crystal, space group, system, functional, result, lab value
monoclinic Ga2Te3, "Cc, monoclinic", -, r2SCAN+rVV10, density ρ 5.56 g/cm³; E_hull (compound itself excluded from the hull) -4 meV/atom; E_coh 3.10 eV per atom, "Ga2Te3 (F-43m): cohesive energy = 3.04 eV per atom (heats of formation); Ga2Te3 (sphalerite, F-43m): density = 5.75 g/cm³"
orthorhombic ZnAl2GeN4, "Pmn21, orthorhombic", "temperature: 300, bands: hse06, carriers: electrons, doping: 19", strained cells' stresses (r2SCAN), longitudinal elastic constant supplied to AMSET 355 GPa, -
V2SnC MAX phase, -, -, "the Boltzmann equation for a metal (on r2SCAN's electron-phonon coupling, with PBEsol's spin-orbit correction)", "electronic mean free path ℓ at room temperature from r²SCAN, with any spin–orbit coupling correction included 4.5 nm; ρph(300 K) 25.15 μΩ·cm; 300 K resistivity of 8-nm-wide square nanowires from r2SCAN, corrected for spin-orbit interaction where applicable 28.6 μΩ·cm; electron Drude lifetime τD at room temperature from r2SCAN, with spin–orbit correction if any 8.7 fs; ratio of worst-direction to best-direction resistivity in r2SCAN, after any SOC correction 2.27; lowest principal value of ρe-ph at room temperature from r2SCAN with any correction for spin-orbit interaction 20.46 μΩ·cm", -
cubic Sr2AuSb(111) slab, "Fm-3m, cubic", -, r2SCAN+rVV10, IP 3.01 eV, -